Simulation summary

1. Sn2S3 [P21/m], sheet, 2 layers: r²SCAN+rVV10 calculated energy gap 1.05 eV [measured: bulk Sn2S3 (Pnma): band gap 1.09 eV]
2. Pt3Cu2 [P-3m1, #164], (10-10) facet, 4.7 Å film: DFT-LDA calculated energy gap 0.00 eV
3. CoPt5 [P-62m, #189]: WC calculated energy gap 0.00 eV
4. NbMoSe4 [C2/m], sheet, 2 layers: HSE06+D3(BJ) calculated energy gap 0.00 eV
5. In3AlAs2Sb2 [P3m1, #156], (11-20) facet, 10.9 Å film: DFT (PBEsol) calculated energy gap 0.79 eV
6. K3Na3Cd3SnPb2S12 [C2]: r2SCAN meta-GGA calculated energy gap 1.83 eV
7. Li2WO4-I: DFT (PBEsol) calculated energy gap 5.15 eV [measured: optical gap 4.1 eV (direct-transition Tauc fit, Kubelka-Munk Tauc plot)]
8. Pd3In2Sb [Cmcm, #63], (110) facet, 12.2 Å film: DFT (PBEsol) calculated energy gap 0.00 eV
9. Y4Zn3Sn [R-3m, #166]: r2SCAN meta-GGA calculated energy gap 0.00 eV
10. LaRuIn [P-62m, #189], (10-10) facet, 6.4 Å film: r²SCAN+SOC calculated energy gap 0.00 eV
11. Y3PdAg2 [P4/mmm], (110) surface, 7.5 Å film: HSEsol calculated energy gap 0.00 eV
12. Y3AlSe2 [Immm, #71], (001) facet, 12.7 Å film: HSE12s calculated energy gap 0.00 eV
13. WMoS3Se [Pmn2_1, #31]: HSE06+D3 calculated energy gap 1.55 eV
14. CaIr2B2, slab cut parallel to the (010) plane, about 9 Å thick, with Sr for the outermost Ca: r2SCAN meta-GGA calculated energy gap 0.00 eV
15. Ca6Mg5Al [Immm]: HSE06 hybrid DFT calculated energy gap 0.00 eV
16. Si2Ge [P4_32_12, #96]: HSE06 hybrid DFT calculated energy gap 1.65 eV
17. Ti2ZnAl2Ga [P2/m]: HSE12s calculated energy gap 0.00 eV
18. TiTa [Cmmm, #65], (100) facet, 6.9 Å film: HSE12 calculated energy gap 0.00 eV
19. BeAg2SnSe4 [I-4, #82]: HSE06 hybrid DFT calculated energy gap 1.42 eV
20. Mg2CdHgSe4 [Cm, #8], (010) facet, 4.3 Å film: HSE06 hybrid DFT calculated energy gap 3.05 eV
21. Zr2Pt3Se10 [C2/m, #12]: r²SCAN+D3(BJ) calculated energy gap 0.66 eV
22. Cu2ZnSiSSe3 [Cm, #8], (010) facet, 7.7 Å film: HSE06 hybrid DFT calculated energy gap 2.32 eV
23. Sr3MgIn2, slab cut parallel to the (110) plane, about 9 Å thick: SOGGA calculated energy gap 0.00 eV
24. MgSc3In2 [P4/mmm], (110) surface, 10.0 Å film: r²SCAN+rVV10 calculated energy gap 0.00 eV